Simulation summary

crystal  space group  system  functional  remark  result
substitutional Ga at the Co site 0.9 Å below the Co/Si-terminated CoSi(100) surface  -  Ga moves off-site on relaxation  r2SCAN+rVV10 on rescaled rev-vdW-DF2 geometries  the same calculation in rev-vdW-DF2 missed its lab check on pure metals; the slab may have a lower magnetic state  seg. energy (ref. like site at depth 4.3 Å, negative favors this site) -1.88 eV
GaN  P63mc  Ca on Ga's site at the inversion domain boundary of the type IDB* on (10-10), charge -1  PBEsol on r2SCAN geometries  not checked against measurements  segregation energy at the site closest to the fault plane (negative = bound) -0.198 eV
Ir  No. 225  manganese replacing iridium at the intrinsic stacking fault on the (111) plane  r²SCAN  not checked against measurements  segregation energy at the site closest to the fault plane (negative = bound) -0.261 eV
InAs  No. 216  thallium replacing indium at the intrinsic stacking fault on the (111) plane, charge state 0  HSE06 on r2SCAN geometries (VASP)  not checked against measurements  segregation energy at the site closest to the fault plane (negative = bound) 0.008 eV; ΔE$_{seg}$ (most favorable site near the fault, negative = segregation favored) 0.000 eV